DFT results

NiO [R-3m], +1.5% uniaxial strain along [1-100]
functional: HSE
remark: doubtful
electron effective mass m*: 0.98 m_e

BaCdBiBr [P4/nmm]
functional: GGA-PBEsol
density of states N(E) averaged over approximately EF ± 0.2 eV: 0.138 states/eV per atom

PtPd2Zn6 [C2/m]
functional: GGA-PBEsol
average volume per atom: 13.8 Å3/atom

Ni3Cu [Pmmn]
functional: GGA-PBEsol
bulk modulus K: 213 GPa

Mn2GeSe4 [I-42m], -2.4% strain along [001], no Poisson relaxation
functional: HSE
electron effective mass m*: 0.58 m_e

HfZr2S3Te3 [Cm], -2.4% biaxial strain in the (001) plane
functional: rev-vdW-DF2
density of states N(E) averaged over approximately EF ± 0.2 eV: 0.225 states/eV per atom
energy relative to the unstrained structure: 11.05 meV atom⁻¹
average in-plane stress (σxx + σyy)/2 (tensile > 0): -2.853 GPa

Ba2CdF6 [I4/mmm]
functional: vdW-DF2
average volume per atom: 17.4 Å3/atom

BaScO6I [P312]
functional: r²SCAN
ΔHf: -2.18 eV atom⁻¹

Ta4SiC2P [P-6m2]
functional: GGA-PBEsol
average volume per atom: 13.4 Å3/atom

Ir5Ge [C2/m]
functional: PET-MAD-S 1.6 (machine-learned potential)
G_VRH: 121.7 GPa
isotropic Young's modulus in the Voigt–Reuss–Hill (VRH) scheme: 316.5 GPa
ν (Hill average): 0.300
longitudinal sound speed in the polycrystalline material: 4.611 km s⁻¹
isotropic aggregate VS: 2.463 km s⁻¹
Debye temperature ΘD from the average sound velocity: 337.8 K

rhombohedral barium bismuthate
functional: GGA-PBEsol
remark: doubtful: the gap is so narrow that the bands may be crossed or inverted
calculated energy gap: 0.09 eV

Zr3Zn4Si2 [P-62m]
functional: PET-OMAD-S (machine-learned potential)
wavenumber of the lowest-lying optical phonon at the Brillouin zone centre (negative if imaginary): 106.2 cm⁻¹

Sc2PdAg [Fm-3m]
functional: GGA-PBEsol
single-crystal elastic constant C44: 41.70 GPa
ν (Hill average): 0.364
longitudinal sound speed in the polycrystalline material: 4.682 km s⁻¹
isotropic aggregate VS: 2.165 km s⁻¹
Debye temperature ΘD from the average sound velocity: 275.3 K

Ag3Zn2F7 [I4/mmm], at 8 GPa
functional: GGA-PBEsol
mh* (harmonic average over directions): 3.062 m_e

Co3Pd5 [P4/mmm]
functional: DFT-LDA
average volume per atom: 12.8 Å3/atom

HfTa2VC3 [R3m]
functional: GGA-PBEsol
average volume per atom: 11.9 Å3/atom

Sr2PtLi [R3m]
functional: r²SCAN
crystallographic density Dx: 4.780 g/cm^3
mean distance to the closest neighbouring atom: 2.882 angstrom
cell parameter a: 4.404 angstrom
c lattice constant: 23.41 angstrom
mean Li-site bond distance (CN = 3): 2.542 angstrom

orthorhombic zinc germanium nitride [Pna21], ε_[001] = +2%, uniaxial
functional: WC
calculated energy gap: 1.69 eV
expt.: unstrained ZnGeN2 (Pna21): band gap 3.4 eV (photoluminescence)

ZrTaSi [P-62m]
functional: GGA-PBEsol
density of states N(E) averaged over approximately EF ± 0.2 eV: 0.933 states/eV per atom

C3H5ClN2Se [P21/c]
functional: HSE06+D3
average volume per atom: 13.2 Å3/atom

LaZn2In [Cmcm]
functional: GGA-PBEsol
ΔHf: -0.43 eV atom⁻¹

Nb8Cu [I4/mmm]
functional: GGA-PBEsol
remark: without LO-TO splitting
top zone-centre optical mode: 217 cm⁻¹

Au6InO8 [Fm-3m]
functional: MACE-MPA-0 (machine-learned potential)
G_VRH: 10.73 GPa
isotropic Young's modulus in the Voigt–Reuss–Hill (VRH) scheme: 31.15 GPa
single-crystal elastic constant C11: 121.1 GPa
single-crystal elastic constant C12: 99.80 GPa
single-crystal elastic constant C44: 10.78 GPa
ν (Hill average): 0.451

Hf3IrAu2Al3 [P-62m], at 12 GPa
functional: r²SCAN
average volume per atom: 16.6 Å3/atom

Zr2VCu3 [P4/mmm]
functional: r2SCAN+rVV10
remark: doubtful: the cells may be in different spin or electronic states, so their differences needn't come from the stated change
ΔHf: 0.05 eV atom⁻¹

BaFeSeO6 [C2], up-up-down-down spin configuration
functional: LDA+U
highest spin magnetic moment among all atomic sites: 3.275 μB

Ga3Cd2 [R-3m]
functional: GGA-PBEsol
crystallographic density Dx: 7.253 g/cm^3
mean distance to the closest neighbouring atom: 2.860 angstrom
cell parameter a: 4.625 angstrom
c lattice constant: 16.09 angstrom
mean Cd-site bond distance (CN = 6): 2.912 angstrom

Sc2Ti6N [Fm-3m], ε_[001] = -3%, uniaxial
functional: CHGNet 0.3.0 (machine-learned potential)
energy relative to the unstrained structure: 0.923 meV atom⁻¹
uniaxial stress (tension positive): -0.448 GPa

SnBiTe3 [R-3]
functional: mTASK
calculated energy gap: 0.64 eV

CsNaTlPO4 [I-4]
functional: WC
average volume per atom: 17.4 Å3/atom

PbSi6C3Ge4 [R3m]
functional: PET-MAD-S 1.6 (machine-learned potential)
average volume per atom: 17.5 Å3/atom

CaZn2Si2 [I4/mmm]
functional: r²SCAN
ΔHf: -0.33 eV atom⁻¹